| crystal | theory | result |
|---|---|---|
| a Σ5(210) grain boundary in Mo with its roomy atom taken out and its tight atom taken out | LDA (VASP, on a learned potential's structure) | grain boundary segregation energy per defect -2.19 eV; γGB 3.17 J m⁻² |
| As_Si at the a-Ti0.50Si0.50/Si contact (sample 1, plane 1, site 4, neighbours: 4 Ti, 3 Si) | HSE06+SOC | segregation energy relative to the bulk -1.21 eV; n-SBH change 0.105 eV |
| Σ11(113) GB in Ir with substitutional Si at the compressed site | r2SCAN (VASP, on a learned potential's structure, cutoff ev: 450, mesh ang: 32) | grain boundary segregation energy per defect -0.35 eV |
| oxygen adlayer formed by 10 langmuirs of O2 at 370 K on Rh(111) strained by -2% | kinetic Monte Carlo on the mean of r2SCAN and BEEF-vdW | θO 0.34 ML |
| O/Cu(111) system at an applied strain of +3% | r2SCAN (VASP, four layers) | adsorption energy ΔE_O at θ = 1/4 ML -1.85 eV; incremental adsorption energy of O from 1/4 to 1/2 ML coverage -0.61 eV |
| CF2 release from F3Si-CF3 | CCSD(T) (PySCF, basis: def2-TZVPD) | E_act 1.211 eV |
| C-doped Rh Σ13(320) GB (C_Rh at the tight site) | DFT-r2SCAN | grain boundary expansion 0.576 angstrom; specific grain boundary resistance 0.443 fΩ m² |
| O/Rh(1 ML)/Pt(111) (ε = -1.3%) | BEEF-vdW (VASP, free layers: 2, k points: 12, layers: 4) | adsorption energy ΔE_O at θ = 1/4 ML -2.29 eV; change in surface work function upon adsorption of 1/4 ML 0.45 eV |